DFT-LDA gives tetragonal NaAsTe2 (P4/mbm) (at 4.5 gigapascals) a density of electronic states g(E) within roughly 0.2 eV on either side of the Fermi level of 0.525 states/eV per atom.
DFT (PBEsol) gives rhombohedral ZrNbH4 (R-3m) a calculated density of 6.271 g cm⁻³, a mean distance to the closest neighbouring atom of 1.971 Å, a cell length a of 3.271 Å, a length of lattice vector c of 16.13 Å and a mean distance d_avg of the 8 nearest atoms from the Zr site of 2.041 Å.
DFT (PBE) gives Mn2Ta2O7 (Fd-3m) (remark: not the ground state) a reciprocal of the direction-averaged inverse hole effective mass of 1.869 m_0 and a maximum local spin moment of 4.550 Bohr magnetons.
DFT (PBE) gives Sr2HfTiO6 (P4mm) (remark: doubtful) a reciprocal of the direction-averaged inverse hole effective mass of 1.454 m_0.
PBE+D3(BJ) gives tetragonal LiCuBr2 (P-4m2) a calculated density of 4.369 g cm⁻³, a mean distance to the closest neighbouring atom of 2.483 Å, a cell length a of 4.127 Å, a length of lattice vector c of 5.139 Å and a mean distance d_avg of the 8 nearest atoms from the Li site of 2.701 Å.
PBE+D3 gives rhombohedral InGaS2 (R3m) a ΔHf of -0.69 eV per atom.
DFT (PBE) gives Mg2Bi (P6/mmm) a density of electronic states g(E) within roughly 0.2 eV on either side of the Fermi level of 0.518 states/eV per atom and an average band velocity magnitude at EF of 9.114 10⁵ m/s.
r2SCAN meta-GGA predicts that tetragonal ZrNbN2 (P4/mmm) has a cell length a of 3.180 Å, a length of lattice vector c of 4.502 Å, a calculated density of 7.737 g cm⁻³ and a mean distance to the closest neighbouring atom of 2.249 Å.
rSCAN gives a sheet of In2GaSe3 an electron affinity χ of 4.05 eV.
DFT (PBEsol) predicts that trigonal AuPdSn2 (P-31m) (at 6 gigapascals) has a volume change of -4.762 %.
r2SCAN meta-GGA gives NbP2 (C2/m) (remark: doubtful: it includes the strain energy of another functional's geometry) a ΔHf of -0.73 eV per atom.
PBE+D3(BJ) predicts that trigonal PtS2 (P-3m1) ((0001) in-plane biaxial strain of +1.6%) has a calculated energy band gap of 0.00 eV. In the lab, unstrained PtS2 (P-3m1) shows a band gap of 0.95 eV.
DFT (PBEsol) predicts that NaLaZr2O6 (I-42m) has a ΔHf of -3.24 eV per atom.
DFT (PBEsol) gives Ba2ZrPbO6 (I4/m) (+1.6% biaxial strain in the (001) plane, other dimensions held) an elastic strain energy of 6.593 meV/atom and a mean biaxial stress (tension positive) of 4.618 GPa.
DFT-LDA predicts that trigonal InGaAs2 (P3m1) has a volume per atom of 24.9 A^3/atom.
DFT (PBE) predicts that PbGe2SiS5 (Cm) has a volume per atom of 23.0 A^3/atom.
PET-OMAD-S (machine-learned potential) gives rhombohedral InBP2 (R3m) a bulk modulus B0 of 88 GPa.
SevenNet-l3i5 (machine-learned potential) predicts that orthorhombic Pb2SnTiO6 (Amm2) has a ΔHf of -1.85 eV per atom.
PBE+D3(BJ) gives tetragonal In (I4/mmm) ((001) in-plane biaxial strain of +3.6%) (remark: doubtful) an elastic strain energy of 8.698 meV/atom.
r2SCAN meta-GGA gives hexagonal TiF (P63mc) (at 10 gigapascals) (remark: doubtful: it includes the strain energy of another functional's geometry) an enthalpy difference with respect to the P42/mmc structure of -184.4 meV/atom.
DFT (PBE) gives orthorhombic CuFeCoAu (Pmm2) ((001) in-plane biaxial strain of +1.6%) a cell length a of 3.031 Å, a cell parameter along the b axis of 3.074 Å, a length of lattice vector c of 5.798 Å, a calculated density of 11.54 g cm⁻³, a mean distance to the closest neighbouring atom of 2.537 Å and a minimum first-shell coordination distance d_min of Au of 2.674 Å.
r2SCAN meta-GGA gives HfZrTiN3 (Imm2) (-1.6% uniaxial strain along [100]) a volume per atom of 11.1 A^3/atom.
GW (G0W0 from PBEsol) gives hexagonal MgY2Te4 (P-6m2) ((0001) in-plane biaxial strain of +2%) a calculated energy band gap of 2.11 eV.
DFT (PBEsol) gives a sheet of ZrSnS4 an electron affinity χ of 6.30 eV.
r2SCAN meta-GGA gives BaSi2 (P6/mmm) a density of electronic states g(E) within roughly 0.2 eV on either side of the Fermi level of 0.582 states/eV per atom.
DFT (PBEsol) gives B2 RuTa (remark: doubtful: the cell is unstable against strain in DFT) a second-order elastic constant C11 of 142.3 GPa, a second-order elastic constant C12 of 339.9 GPa and a second-order elastic constant C44 of 93.70 GPa.
DFT (PBE) predicts that HfTaTiN3 (Imm2) (remark: doubtful: it includes the strain energy of another functional's geometry) has a ΔHf of -1.67 eV per atom.
DFT-LDA gives trigonal Ti2SSe3 (P3m1) a density of electronic states g(E) within roughly 0.4 eV on either side of the Fermi level of 0.331 states/eV per atom.
PET-OMat-S (machine-learned potential) predicts that B2 MgAu (Pm-3m) ((111) in-plane biaxial strain of -1.5%) has a frequency of the lowest Γ-point optical mode (negative values denote imaginary frequencies) of 180.8 cm-1.
PET-OMat-S+D3(BJ) (machine-learned potential) predicts that 2H-WSSe (P63mc) (+2% biaxial strain in the (0001) plane) has an elastic strain energy of 11.32 meV/atom and a mean biaxial stress (tension positive) of 4.735 GPa.
PET-OMAD-S (machine-learned potential) gives tetragonal ZrCd2 (I4/mmm) ((001) in-plane biaxial strain of -3%) a volume per atom of 20.0 A^3/atom.
DFT-LDA gives a sheet of Ge2SSe a calculated Eg (direct) of 1.140 eV.